Calculated properties

Calculations on hexagonal Sm₃MnAlS₇ (P6₃) with r²SCAN yield an electron mass (in the ab plane) of 5.1 m_e and an electron mass (along c) of 1.5 m_e. Calculations on monoclinic C₁₀H₂₂N₄S₂ (P2₁/c) with r2SCAN+rVV10 yield an electron mass (at 16° from [10−1]) of 3.9 m_e, an electron mass (along b) of 6.0 m_e and an electron mass (at 3° from [101]) of 9.3 m_e. With r2SCAN+rVV10, we obtain for monoclinic ScCmCl₆ (C2) an electron mass (along b) of 14 m_e, an electron mass (along [101]) of 16 m_e and an electron mass (at 5° from [10−1]) of 24 m_e. With r2SCAN+rVV10, we obtain for KCu2HfBr8 (P-1) an electron mass (along b) of 3.9 m_e, an electron mass (at 16° from [10−1]) of 14 m_e and an electron mass (at 25° from a) of 49 m_e. With r²SCAN, we obtain for monoclinic YSc₃O₆ (P2₁/m) an electron mass (along b) of 0.71 m_e, an electron mass (at 33° from the normal to the ab plane) of 1.2 m_e and an electron mass (at 33° from a) of 1.8 m_e. With r²SCAN, we obtain for monoclinic YbCd₄O(BO₃)₃ (Cm) an electron mass (along c) of 18 m_e. With r2SCAN+rVV10, we obtain for NaOsCl6 (R-3) an electron mass (in the ab plane) of 3.6 m_e and an electron mass (along c) of 3.9 m_e. With r2SCAN+rVV10, we obtain for monoclinic LiSrIBr₂ (P2₁/m) an electron mass (at 6° from the normal to the bc plane) of 0.40 m_e, an electron mass (along b) of 0.48 m_e and an electron mass (at 6° from c) of 0.61 m_e. With r2SCAN+U, we obtain for monoclinic BaErFe₄O₇ (C2) an electron mass (along b) of 9.8 m_e, an electron mass (at 17° from c) of 11 m_e and an electron mass (at 17° from the normal to the bc plane) of 19 m_e. With r2SCAN+rVV10, we obtain for tetragonal TiF₄ (I4/mmm) an electron mass (in the ab plane) of 0.99 m_e. Calculations on monoclinic AlTaW₂O₈ (P2/c) with r2SCAN+U yield an electron mass (along b) of 0.76 m_e, an electron mass (at 9° from the normal to the bc plane) of 2.9 m_e and an electron mass (at 9° from c) of 9.8 m_e. With r2SCAN+rVV10, we obtain for CsK2AgCl4 (Cmcm) an electron mass (along a) of 0.43 m_e, an electron mass (along b) of 0.58 m_e and an electron mass (along c) of 0.62 m_e. With r2SCAN+rVV10, we obtain for triclinic C₁₂H₁₂BIN₂O₃ (P1̄) an electron mass (at 3° from a) of 1.9 m_e and an electron mass (at 9° from c) of 3.7 m_e. With r2SCAN+U, we obtain for triclinic Li₄FeWTe₂O₁₂ (P1) an electron mass (at 20° from [110]) of 1.1 m_e, an electron mass (at 17° from c) of 1.3 m_e and an electron mass (at 9° from [1−10]) of 4.6 m_e. With r2SCAN+rVV10, we obtain for tetragonal CsMnP (P4/nmm) an electron mass (in the ab plane) of 0.50 m_e and an electron mass (along c) of 1.2 m_e. With r2SCAN+U, we obtain for GdFeO3-type TmVO₃ an electron mass (along a) of 4.5 m_e, an electron mass (along b) of 6.0 m_e and an electron mass (along c) of 7.3 m_e. With r²SCAN, we obtain for Pb2BrF3 (C2/m) an electron mass (along b) of 0.50 m_e, an electron mass (at 6° from the normal to the ab plane) of 0.70 m_e and an electron mass (at 6° from a) of 1.1 m_e. With r²SCAN, we obtain for KH2PO4 (Cc) an electron mass (along b) of 0.52 m_e, an electron mass (at 2° from [10−1]) of 0.54 m_e and an electron mass (at 9° from [101]) of 0.55 m_e. Calculations on orthorhombic ZnGaON (Pmc2₁) with r²SCAN yield an electron mass (along c) of 0.18 m_e, an electron mass (along b) of 0.19 m_e and an electron mass (along a) of 0.22 m_e. Calculations on hexagonal W₃MoSe₄S₄ (P6̄m2) with r2SCAN+rVV10 yield an electron mass (in the ab plane) of 0.43 m_e. Calculations on C8H8N2O4S2 (P21/c) with r2SCAN+rVV10 yield an electron mass (at 17° from the normal to the bc plane) of 1.0 m_e, an electron mass (at 17° from c) of 3.2 m_e and an electron mass (along b) of 9.8 m_e. Calculations on Cs4ICl3 (Cmmm) with r2SCAN+rVV10 yield an electron mass (along a) of 0.40 m_e, an electron mass (along b) of 0.40 m_e and an electron mass (along c) of 0.41 m_e. Calculations on monoclinic C₁₀H₁₈N₂O₇ (Pc) with r2SCAN+rVV10 yield an electron mass (along c) of 7.6 m_e and an electron mass (along b) of 22 m_e. Calculations on triclinic Mn₃F₁₀ (P1̄) with r2SCAN+U yield an electron mass (at 19° from c) of 2.5 m_e and an electron mass (along a) of 8.5 m_e. Calculations on AgAlSi3O8 (P-1) with r²SCAN yield an electron mass (at 11° from [1−10]) of 0.52 m_e, an electron mass (at 10° from [111]) of 0.55 m_e and an electron mass (at 19° from c) of 0.59 m_e. Calculations on tetragonal RaEuCl₄ (P4/mmm) with r2SCAN+rVV10 yield an electron mass (in the ab plane) of 0.48 m_e and an electron mass (along c) of 0.53 m_e. Calculations on orthorhombic ZrO₂ (Pnma) with r²SCAN yield an electron mass (along c) of 0.81 m_e, an electron mass (along b) of 1.4 m_e and an electron mass (along a) of 1.6 m_e. With r2SCAN+rVV10, we obtain for triclinic C₁₃H₁₄AgClN₂O₄S₂ (P1̄) an electron mass (at 13° from [10−1]) of 1.7 m_e, an electron mass (at 8° from [101]) of 4.5 m_e and an electron mass (at 3° from the normal to the ac plane) of 15 m_e. With r2SCAN+rVV10, we obtain for monoclinic C₁₁H₁₁NO₂ (P2₁/m) an electron mass (along b) of 2.8 m_e and an electron mass (at 2° from a) of 3.8 m_e. Calculations on tetragonal ordered MgTe₀.₅Se₀.₅ (P4/mmm) with r²SCAN yield an electron mass (in the ab plane) of 0.28 m_e and an electron mass (along c) of 0.24 m_e. With r²SCAN, we obtain for triclinic Li₆CuB₄O₁₀ (P1̄) an electron mass (at 7° from [1−1−1]) of 18 m_e and an electron mass (at 17° from [1−11]) of 22 m_e. With r2SCAN+rVV10, we obtain for NaCaBr2Cl (Cmcm) an electron mass (along a) of 0.42 m_e, an electron mass (along b) of 1.1 m_e and an electron mass (along c) of 1.9 m_e.